Relaxed structures from a DFT study of W on Hf's site next to interstitial H in HfZrO4 (Pc); polar orthorhombic phase, Hf and Zr in alternate (001) planes

They can include metastable forms, forms that only their symmetry keeps from distorting, and reference structures, such as a clean host or a free molecule. Many lattices were held, and may come from another functional. Learned potentials proposed many of the starting structures, and made any amorphous part.

A supercell with the defect (1 H, 15 Hf, 64 O, 1 W and 16 Zr atoms, net moment 1 μB), relaxed in r2SCAN:
97
Lattice="10.5309 0 -0.0159 -0.0154 5.0511 10.1562 5.2654 -10.1022 -0.008" pbc="T T T"
Hf 5.435 -8.919 -0.005
Hf 13.324 -6.235 -0.007
Hf 5.44 -3.883 -0.009
Hf 10.71 -3.865 -0.008
O 6.698 -5.234 1.248
O 9.305 0.198 1.248
O 11.972 -5.195 1.25
O 4.065 -4.867 1.258
O 9.334 -4.868 1.257
O 1.423 -0.187 1.261
O 6.669 -0.159 1.276
O 4.066 0.214 1.273
O 11.302 -7.797 1.626
O 5.959 -7.942 1.819
O 8.601 -7.22 1.822
O 13.861 -7.228 1.811
O 5.957 -2.88 1.803
O 11.216 -2.877 1.813
O 3.328 -2.155 1.804
O 8.571 -2.166 1.798
Zr 5.108 -6.237 2.536
Zr 10.378 -6.23 2.533
Zr 7.745 -3.872 2.542
Zr 13.016 -3.858 2.527
Zr 5.104 -1.184 2.543
Zr 10.367 -1.171 2.516
Zr 2.474 1.18 2.544
Zr 7.713 1.188 2.553
H 5.481 1.39 3.352
O 6.491 -5.257 3.808
O 11.77 -5.265 3.806
O 3.86 -4.871 3.815
O 9.13 -4.879 3.813
O 1.229 -0.202 3.818
O 9.135 0.187 3.801
O 6.55 -0.329 3.872
O 3.846 0.161 3.853
O 9.807 -2.203 4.343
O 9.804 -7.232 4.444
O 15.064 -7.245 4.356
O 7.197 -2.912 4.386
O 12.439 -2.877 4.357
O 4.532 -2.215 4.353
O 7.209 2.131 4.412
O 1.906 2.179 4.378
W 5.477 1.126 4.991
Hf 8.07 -6.236 5.084
Hf 13.338 -6.223 5.07
Hf 5.442 -3.889 5.07
Hf 10.702 -3.892 5.058
Hf 2.797 -1.185 5.086
Hf 8.094 -1.199 5.072
Hf 10.701 1.166 5.058
O 6.673 -5.242 6.341
O 11.944 -5.237 6.324
O 9.315 -4.853 6.339
O 14.575 -4.866 6.317
O 6.644 -0.173 6.304
O 11.947 -0.185 6.327
O 4.067 0.243 6.302
O 9.306 0.188 6.326
O 5.926 2.168 6.735
O 5.934 -2.884 6.892
O 11.203 -2.877 6.86
O 8.561 -2.151 6.903
O 3.314 -2.142 6.891
O 0.662 2.16 6.9
O 3.284 2.918 6.937
O 8.566 2.896 6.902
Zr 10.363 -6.251 7.586
Zr 15.63 -6.233 7.606
Zr 7.725 -3.866 7.614
Zr 12.994 -3.863 7.588
Zr 5.092 -1.166 7.595
Zr 10.366 -1.177 7.61
Zr 2.463 1.192 7.616
Zr 7.719 1.183 7.583
O 6.474 -5.228 8.894
O 11.742 -5.239 8.878
O 9.111 -4.862 8.886
O 14.37 -4.856 8.875
O 6.477 -0.181 8.874
O 11.736 -0.18 8.89
O 3.832 0.182 8.887
O 9.1 0.208 8.884
O 7.162 -2.856 9.449
O 12.43 -2.849 9.366
O 4.529 -2.18 9.449
O 9.78 -2.186 9.408
O 1.889 2.207 9.447
O 7.134 2.214 9.383
O 4.529 2.853 9.426
O 9.787 2.877 9.452
Hf 10.696 -3.865 10.116
Hf 8.066 -1.168 10.142
Hf 2.798 3.888 10.148
Hf 8.05 3.887 10.142

A supercell with the defect (1 H, 15 Hf, 64 O, 1 W and 16 Zr atoms, net moment 1 μB), relaxed in HSE06:
97
Lattice="10.5309 0 -0.0159 -0.0154 5.0511 10.1562 5.2654 -10.1022 -0.008" pbc="T T T"
Hf 5.436 -8.913 0.004
Hf 8.082 -6.225 -0.004
Hf 13.326 -6.238 0.001
Hf 5.441 -3.877 0
Hf 10.711 -3.861 0.003
Hf 2.813 -1.169 0
Hf 8.066 -1.171 -0.006
O 6.713 -5.221 1.253
O 11.986 -5.184 1.256
O 4.079 -4.878 1.263
O 9.348 -4.881 1.263
O 1.437 -0.174 1.268
O 6.685 -0.149 1.284
O 4.077 0.2 1.28
O 9.32 0.185 1.253
O 11.305 -7.794 1.636
O 5.973 -7.925 1.807
O 8.613 -7.235 1.811
O 13.873 -7.245 1.797
O 5.972 -2.862 1.787
O 11.231 -2.859 1.8
O 3.343 -2.172 1.792
O 8.587 -2.183 1.785
Zr 5.104 -6.239 2.546
Zr 10.374 -6.233 2.547
Zr 13.014 -3.854 2.538
Zr 10.366 -1.172 2.525
Zr 7.744 -3.871 2.55
Zr 5.103 -1.187 2.551
Zr 2.473 1.183 2.553
Zr 7.716 1.19 2.561
H 5.475 1.391 3.364
O 11.756 -5.252 3.81
O 6.477 -5.245 3.809
O 3.845 -4.883 3.816
O 9.117 -4.888 3.814
O 1.22 -0.189 3.82
O 9.124 0.177 3.802
O 6.54 -0.318 3.878
O 3.845 0.155 3.856
O 15.055 -7.255 4.34
O 12.431 -2.864 4.343
O 4.524 -2.225 4.336
O 9.798 -2.211 4.329
O 7.163 -7.912 4.355
O 9.795 -7.237 4.432
O 7.189 -2.902 4.37
O 7.199 2.141 4.396
W 5.478 1.129 4.996
Hf 8.071 -6.241 5.093
Hf 13.335 -6.227 5.08
Hf 5.442 -3.884 5.08
Hf 10.702 -3.885 5.069
Hf 2.8 -1.186 5.095
Hf 8.089 -1.202 5.078
Hf 10.702 1.172 5.068
O 6.683 -5.23 6.347
O 11.954 -5.226 6.332
O 9.325 -4.864 6.344
O 14.584 -4.877 6.323
O 6.652 -0.16 6.307
O 11.957 -0.174 6.334
O 4.078 0.232 6.307
O 9.315 0.177 6.331
O 5.933 2.181 6.723
O 11.215 -2.861 6.85
O 5.946 -2.866 6.879
O 3.325 -2.158 6.879
O 8.573 -2.167 6.89
O 0.673 2.177 6.888
O 3.292 2.906 6.929
O 8.576 2.88 6.889
Zr 10.357 -6.255 7.594
Zr 15.623 -6.234 7.614
Zr 7.719 -3.864 7.623
Zr 12.988 -3.86 7.6
Zr 5.087 -1.165 7.603
Zr 10.359 -1.179 7.618
Zr 2.457 1.196 7.626
Zr 7.714 1.185 7.59
O 6.459 -5.218 8.896
O 11.726 -5.227 8.882
O 9.097 -4.873 8.889
O 14.355 -4.868 8.877
O 6.462 -0.169 8.874
O 11.72 -0.168 8.891
O 3.817 0.17 8.887
O 9.084 0.194 8.884
O 7.156 -2.846 9.435
O 12.422 -2.839 9.359
O 4.522 -2.191 9.433
O 9.775 -2.197 9.398
O 1.882 2.215 9.433
O 7.128 2.224 9.366
O 4.521 2.841 9.411
O 9.779 2.866 9.436
Hf 10.696 -3.86 10.13

A supercell with the defect (1 H, 15 Hf, 64 O, 1 W and 16 Zr atoms, net moment 1 μB), relaxed in PBEsol:
97
Lattice="10.5309 0 -0.0159 -0.0154 5.0511 10.1562 5.2654 -10.1022 -0.008" pbc="T T T"
Hf 5.433 -8.918 -0.005
Hf 13.323 -6.236 -0.005
Hf 5.439 -3.881 -0.007
Hf 10.71 -3.862 -0.009
Hf 8.065 -1.162 -0.012
O 6.695 -5.231 1.255
O 11.968 -5.192 1.258
O 4.061 -4.866 1.266
O 9.33 -4.862 1.264
O 1.421 -0.183 1.269
O 6.664 -0.157 1.287
O 4.063 0.216 1.281
O 9.301 0.198 1.256
O 11.3 -7.789 1.624
O 5.963 -7.937 1.816
O 8.602 -7.221 1.814
O 13.861 -7.233 1.811
O 5.962 -2.873 1.8
O 11.222 -2.87 1.81
O 3.333 -2.157 1.802
O 8.575 -2.169 1.795
Zr 5.103 -6.235 2.536
Zr 10.374 -6.222 2.528
Zr 7.741 -3.873 2.542
Zr 13.013 -3.857 2.527
Zr 5.102 -1.176 2.545
Zr 10.364 -1.166 2.515
Zr 2.472 1.183 2.542
Zr 7.697 1.188 2.56
H 5.503 1.374 3.319
O 6.489 -5.26 3.811
O 11.768 -5.267 3.81
O 3.858 -4.871 3.819
O 9.129 -4.885 3.817
O 1.232 -0.203 3.821
O 9.136 0.187 3.805
O 6.553 -0.342 3.889
O 3.852 0.171 3.861
O 4.532 -2.212 4.348
O 9.809 -2.205 4.334
O 7.17 -7.925 4.364
O 9.806 -7.252 4.421
O 15.061 -7.244 4.35
O 7.201 -2.918 4.382
O 12.441 -2.88 4.353
O 7.207 2.122 4.413
W 5.482 1.118 4.989
Hf 8.075 -6.242 5.083
Hf 13.339 -6.223 5.071
Hf 5.444 -3.89 5.068
Hf 10.704 -3.894 5.059
Hf 2.801 -1.185 5.086
Hf 8.101 -1.203 5.075
Hf 10.703 1.165 5.057
O 6.675 -5.244 6.347
O 11.945 -5.237 6.334
O 9.317 -4.858 6.347
O 14.575 -4.868 6.324
O 6.643 -0.171 6.313
O 11.948 -0.185 6.335
O 4.07 0.245 6.308
O 9.308 0.186 6.335
O 5.926 2.174 6.717
O 5.938 -2.88 6.888
O 11.208 -2.873 6.858
O 8.568 -2.158 6.902
O 3.319 -2.146 6.889
O 0.667 2.165 6.897
O 3.292 2.911 6.931
O 8.57 2.891 6.899
Zr 10.362 -6.253 7.588
Zr 15.627 -6.232 7.604
Zr 7.72 -3.869 7.612
Zr 12.991 -3.863 7.588
Zr 5.09 -1.164 7.594
Zr 10.365 -1.175 7.611
Zr 2.461 1.191 7.616
Zr 7.716 1.184 7.583
O 6.471 -5.229 8.897
O 11.739 -5.238 8.883
O 9.108 -4.86 8.89
O 14.367 -4.855 8.879
O 6.474 -0.18 8.878
O 11.733 -0.179 8.895
O 3.829 0.182 8.892
O 9.097 0.21 8.887
O 7.16 -2.857 9.441
O 12.428 -2.851 9.362
O 4.528 -2.177 9.444
O 9.78 -2.181 9.405
O 1.888 2.207 9.44
O 7.13 2.216 9.373
O 4.527 2.855 9.42
O 9.784 2.881 9.446
Hf 10.694 -3.863 10.115
Hf 8.063 -1.168 10.141
Hf 2.797 3.889 10.149

A supercell with the defect (1 H, 15 Hf, 64 O, 1 W and 16 Zr atoms, net moment 1 μB), relaxed in RPBE:
97
Lattice="10.5309 0 -0.0159 -0.0154 5.0511 10.1562 5.2654 -10.1022 -0.008" pbc="T T T"
Hf 13.322 -6.236 -0.013
O 6.681 -5.247 1.245
O 11.954 -5.201 1.248
O 9.284 0.215 1.248
O 4.047 -4.853 1.256
O 9.315 -4.852 1.254
O 1.406 -0.198 1.257
O 6.65 -0.169 1.275
O 4.051 0.229 1.27
O 11.298 -7.793 1.622
O 5.948 -7.953 1.838
O 8.59 -7.209 1.836
O 13.848 -7.218 1.836
O 5.946 -2.891 1.823
O 11.205 -2.886 1.834
O 8.559 -2.154 1.818
O 3.316 -2.142 1.823
Zr 5.102 -6.233 2.525
Zr 10.374 -6.223 2.517
Zr 7.74 -3.877 2.531
Zr 13.011 -3.859 2.516
Zr 5.099 -1.177 2.534
Zr 10.361 -1.163 2.504
Zr 2.471 1.179 2.532
Zr 7.696 1.185 2.553
H 5.511 1.387 3.329
O 6.502 -5.275 3.799
O 11.781 -5.286 3.796
O 3.871 -4.856 3.805
O 9.141 -4.871 3.804
O 1.241 -0.219 3.808
O 3.857 0.178 3.846
O 9.146 0.201 3.794
O 6.559 -0.351 3.865
O 9.823 -7.232 4.442
O 15.082 -7.224 4.372
O 7.219 -2.937 4.404
O 12.46 -2.902 4.373
O 4.548 -2.196 4.366
O 9.829 -2.185 4.355
O 7.23 2.102 4.437
O 1.923 2.158 4.391
Hf 10.703 -3.897 5.048
W 5.481 1.118 4.984
Hf 10.702 1.163 5.049
Hf 8.072 -6.239 5.072
Hf 13.34 -6.222 5.061
Hf 5.442 -3.892 5.059
Hf 2.799 -1.185 5.077
Hf 8.101 -1.204 5.068
O 6.658 -5.259 6.336
O 11.928 -5.252 6.322
O 14.559 -4.854 6.313
O 9.3 -4.844 6.335
O 6.63 -0.188 6.301
O 11.934 -0.198 6.325
O 9.293 0.2 6.325
O 4.053 0.256 6.299
O 5.917 2.157 6.751
O 5.921 -2.897 6.91
O 11.191 -2.889 6.878
O 3.303 -2.132 6.91
O 8.55 -2.141 6.924
O 11.182 2.148 6.905
O 8.555 2.908 6.923
O 3.276 2.925 6.951
Zr 10.359 -6.249 7.577
Zr 15.625 -6.229 7.595
Zr 7.718 -3.873 7.601
Zr 12.989 -3.867 7.575
Zr 5.088 -1.163 7.585
Zr 10.363 -1.172 7.601
Zr 2.46 1.187 7.606
Zr 7.715 1.181 7.572
O 11.752 -5.255 8.868
O 6.484 -5.244 8.884
O 9.12 -4.847 8.875
O 14.38 -4.839 8.866
O 6.488 -0.196 8.864
O 11.747 -0.195 8.882
O 3.842 0.197 8.879
O 9.112 0.227 8.875
O 12.449 -2.871 9.373
O 9.796 -2.164 9.418
O 7.152 2.193 9.398
O 4.547 2.874 9.439
O 7.178 -2.877 9.461
O 4.547 -2.155 9.466
O 1.908 2.187 9.46
O 9.805 2.902 9.469
Hf 5.416 -3.869 10.142
Hf 10.696 -3.866 10.102
Hf 8.064 -1.167 10.13
Hf 5.424 1.166 10.139
Hf 10.694 1.187 10.138
Hf 2.797 3.891 10.138
Hf 8.049 3.89 10.136
